Calculated properties

compound & symmetry & system & method & remark & ²⁹Si a$_{iso}$ [MHz] & anisotropic HF interaction constant b for ²⁹Si (defined by A∥ = a + 2b) [MHz] \\
\hline
diamond cubic Si & Fd-3m & Mg on Si's site, charge +1, spin 3/2, about Td symmetry, nucleus: Si with 3 Si at 2.33 Å and 1 Mg at 2.59 Å, 2.59 Å from the atom with the most spin, mean of 4 alike & HSE06 & the isotropic part lacks core polarization & -20.1 & -13.5 \\